formula, case, functional, remark, result
reaction MoCp(CO)2(NO)* → MoCp(CO)(NO)* + CO* on Mo(110) precovered with 6.8 O per nm², in-plane cell area 1.75 nm², harmonic transition-state theory on r2SCAN+rVV10//rev-vdW-DF2, "the same calculation in rev-vdW-DF2 missed its lab check on clean surfaces' barriers; an adsorbed state may be short-lived; the barrier may be too high, as the path starts above the reactants' lowest state; may be too fast, as any rise to the separated fragments isn't counted", "200 °C forward rate constant, log10(k/s⁻¹) 4.6; 300 °C forward rate constant, log10(k/s⁻¹) 6.2; 400 °C forward rate constant, log10(k/s⁻¹) 7.3"
"m-ZrO2 (001) slab in vacuum (P21/c, 6 cation layers)", "p(2×1), clean surfaces, 1 Al on Zr sites plus 1 H interstitial per 54 Å², dopants one cation layer below the surface", LDA on r2SCAN+rVV10 geometries, the same calculation in r2SCAN+rVV10 missed its lab check, ΔE_seg vs. mid-slab site (< 0 if segregation is favored) -0.740 eV per Al
amorphous Ga-Zn oxide (Ga:Zn = 1:1), "Ga atom (bonded to 4 O; 2.25 Å from the defect) at an O vacancy (charge +2; the missing O was bonded to 3 Ga; nearest metals Ga at 1.8 Å, Ga at 1.8 Å, Ga at 2.3 Å, Zn at 3.3 Å and Zn at 3.4 Å)", LAK on r2SCAN geometries, such values missed their lab check; a learned potential made the glass; includes a lasting rearrangement of the glass, ⁷¹Ga NMR quadrupolar coupling parameter C_Q 15.2 MHz
polar o-Hf0.25Zr0.75O2 with 3.12% of the cations replaced by Ti, "fully relaxed, single Zr24Hf7TiO64 SQS", DFT (LDA), not checked against measurements, K_VRH 223 GPa; Hill-averaged shear modulus 111 GPa
pristine InP (110) facet, "surface In atom (bonded to 3 P, and to N of the adsorbate; 0.3 Å below the adsorbate-free surface's top heavy atom) beside intact adsorbed SiMe3(NMe2), 0.68 nm⁻² coverage", r2SCAN+rVV10, -, length of the shortest indium–phosphorus bond 2.53 Å; largest bonded In–P distance 2.60 Å; bond length between surface In and adsorbate N 2.39 Å
2H-AlN, "Be–Y complex (BeAl–YAl), charge -1, atom: Be with 4 N at 1.74 to 2.03 Å, part of the defect", HSE06 ΔSCF on r2SCAN geometries, "such values missed their lab check, which had only other elements", Be 1s core-level binding energy shift relative to substitutional Be on the Al site in charge state -1 -0.03 eV
layer of atomic N on the Si-terminated C49-TiSi2(021) surface, "axes a < c < b, 4.9 N atoms/nm²", BEEF-vdW on rescaled rev-vdW-DF2 geometries, the same calculation in rev-vdW-DF2 missed its lab check on pure metals; the real surface would probably be partly covered by its own adatoms, "average N adsorption energy referenced to gaseous NH3 less 3/2 H2, negative if exothermic -0.25 eV"
tetragonal SrTiO3, "substitutional Hg on the Ti site (HgTi), charge -2, atom: Ti with 6 O at 1.80 to 2.03 Å, 3.9 Å from the defect", DFT-r2SCAN, -, net Bader charge on Ti in the ground state 2.26 e; defect-induced change in the Bader charge on titanium -0.03 e
the aqueous cleavage of the Si-N bond of Si(NH2)F2-NHSiH3 (a cluster model of silicon nitride) by water (helped by NH3), "3 further explicit waters, etchant at 1 mol/L, associative path", ωB97M-V/SMD//B3LYP-D4, this method missed its lab check, "G_rel of the 3rd intermediate (adduct, T = 25 °C, zero at isolated reactants) -0.5 kJ mol⁻¹; free energy of the adduct INT4 relative to the isolated reactants at 25 °C -6.0 kJ mol⁻¹; free-energy difference at 25 °C (fifth intermediate, an adduct, minus separated reactants) -32.9 kJ mol⁻¹; Gibbs free energy of TS6 (Si-N bond cleavage) relative to the separated reactants at 25 °C -16.1 kJ mol⁻¹; ΔG(separated reactants → product complex) at 25 °C -46.6 kJ mol⁻¹"
(2×1)-reconstructed silicon (100) surface with one hydrogen atom bonded to each dimer atom, "one impact of a neutral 50 eV Ar atom, θ = 55°, impact parameters 1.74 Å to H at 1.4 Å above the top and 0.54 Å to H at 1.4 Å above the top, T = 0 K, depth z positive into the slab from the highest host atom, z < 0 above it", r2SCAN molecular dynamics, "one trajectory, not a mean", increase in potential energy at t = 26.1 fs 2.12 eV; increase in potential energy at t = 30.4 fs 4.67 eV; increase in potential energy at t = 38.3 fs 11.35 eV; increase in potential energy at t = 55.4 fs 8.03 eV; increase in potential energy at t = 87.4 fs 17.19 eV; increase in potential energy at t = 134.7 fs 21.54 eV
slab of hexagonal wurtzite Ga0.67Sc0.33N(0001) in contact on both sides with the Ti-terminated surface of short-circuited TiB2(0001) electrodes, "8 cation layers, chemically ordered alloy with zigzag chains of the minority cation, AlB2-structured TiB2 strained to fit the film, single ferroelectric domain", r2SCAN+rVV10, not checked against measurements; the electrode is strained by up to 5.3%; an interface reacted, fraction of the bulk out-of-plane polarization retained at the center of the film 103 %
"bare, unpassivated (0001) surface of the α polymorph of Al2O3", "C atom (bonded to 3 H and N; one of 6 alike) of intact adsorbed Al(NMe2)3, 0.73 nm⁻² coverage", r2SCAN ΔSCF on r2SCAN+rVV10 geometries, "not checked against measurements; partly dissociated, with a bond stretched by over 18%", C 1s core-electron binding energy shift (ΔCEBE) from C bonded to 3 H and N in an isolated Al(NMe2)3 molecule -0.46 eV; initial-state part of the C 1s shift (relative to C bonded to 3 H and N in gaseous Al(NMe2)3) 0.49 eV; final-state (screening) part of the C 1s shift (relative to C bonded to 3 H and N in gaseous Al(NMe2)3) -0.95 eV